{"compound": "(2×2)-O/Ru(0001) (0.25 ML, hcp hollow)", "system": "surface Ru atom (bonded to 9 Ru, and to Cl of the adsorbate; 1.2 Å below the adsorbate-free surface's top heavy atom; one of 4 alike) beside reacted Si2Cl6 (split into Cl4Si2 (on O and Ru) and 2 × Cl (on Ru)), θ = 0.99 nm⁻²", "method": "PBEsol ΔSCF on r2SCAN+rVV10 geometries", "remark": "its lab check passed, but had no case like this; other products may be lower", "Ru 3d5/2 binding energy (referenced to the Fermi level, calibrated to one measured line) [eV]": 279.71, "Ru 3d5/2 chemical shift referenced to the substrate's own Ru 3d5/2 line [eV]": -0.29}
{"compound": "clean RuAl(110)", "system": "surface Ru atom (bonded to 6 Al and 4 Ru, and to O of the adsorbate; 0.1 Å above the adsorbate-free surface's top heavy atom) beside intact adsorbed SOCl2, θ = 1.00 nm⁻²", "method": "r2SCAN ΔSCF on r2SCAN+rVV10 geometries", "remark": "its lab check passed, but had no case like this; partly dissociated, with a bond stretched by over 18%; its calibration, in a metal, may not carry over; at best metastable, as a reacted form is lower", "Ru 3d5/2 binding energy (referenced to the Fermi level, calibrated to one measured line) [eV]": 278.89}